PBE predicts that NaMnP in P4/nmm has an a-axis lattice constant of 3.755 Å, a lattice parameter c of 7.081 Å, a mass density of 3.622 g/cm^3, an average nearest-neighbor distance ⟨dNN⟩ of 2.502 Å and a shortest interatomic distance of 2.299 Å. In the lab, NaMnP (P4/nmm) shows a = 4.086, c = 6.884 Å (neutron powder diffraction) and a density of 3.13 g/cm³ (Cu2Sb type, measured density).
PBEsol predicts that Al₂InScN₄ in No. 74 has an a-axis lattice constant of 6.093 Å, a cell length b of 6.145 Å, a lattice parameter c of 8.623 Å, a mass density of 5.551 g/cm^3, an average nearest-neighbor distance ⟨dNN⟩ of 2.110 Å and a shortest interatomic distance of 2.067 Å.
PBEsol predicts that HfWO4 in P21 has an a-axis lattice constant of 5.027 Å, a cell length b of 4.996 Å, a lattice parameter c of 5.263 Å, a mass density of 10.97 g/cm^3, an average nearest-neighbor distance ⟨dNN⟩ of 2.047 Å and a conventional unit cell angle β of 102.4 °.
PBEsol gives the point defect Br_Cl (next to 2 K and 4 Rb) in RbK₂Cl₃ in No. 139 (site fraction 1/15) an a-axis lattice constant of 4.506 Å, a lattice parameter c of 19.04 Å, an average distance from the impurity site to the 6 nearest atoms of 3.255 Å and an atomic volume change ΔΩ/Ω0 of 1.190 %.